Computed values

r²SCAN gives WMoGeSi3 (space group #99) a resistivity ρ at 300 K of 13.5 μΩ cm.

PET-OMat-S (machine-learned potential) gives NiCuAl2 (space group #123) (remark: without LO-TO splitting) a highest phonon wavenumber at q = 0 (without LO–TO splitting) of 337 1/cm.

GGA-PBEsol gives chalcopyrite LiGaTe2 (space group #122) (at 1 GPa) a second-order elastic constant C13 of 30.40 GPa, a second-order elastic constant C33 of 45.71 GPa, a second-order elastic constant C44 of 18.59 GPa, a ν (Hill average) of 0.338, a longitudinal wave speed cL in a polycrystal of 3.224 km s⁻¹ and a transverse acoustic velocity vT in polycrystalline form of 1.596 km s⁻¹.

GGA-PBEsol predicts that ordered Ti0.5Zr0.5N (space group #187) (on the lattice of HfZrN2) has a resistivity ρ at 300 K of 26.6 μΩ cm.

LDA gives wurtzite BP a hole effective mass mh* harmonically averaged over directions of 0.371 m₀.

GGA-PBEsol gives Hf2CB (space group #166) a crystal density of 12.21 g/cm^3, a nearest-neighbor distance averaged over all atoms of 2.326 angstrom, an a-axis lattice constant of 3.282 angstrom, a cell parameter along the c axis of 16.62 angstrom and an average distance from the B site to its 6 nearest neighbors of 2.392 angstrom.

GGA-PBEsol gives ordered Sc0.5Al0.5N (space group #160) a GH of 56.47 GPa, a VRH-averaged elastic modulus E of 152.2 GPa, a second-order elastic constant C11 of 277.0 GPa, a second-order elastic constant C12 of 110.4 GPa and a second-order elastic constant C13 of 98.36 GPa.

PET-OMAD-S (machine-learned potential) predicts that ScY2AlN4 (space group Cmmm) (remark: without LO-TO splitting) has a highest phonon wavenumber at q = 0 (without LO–TO splitting) of 676 1/cm.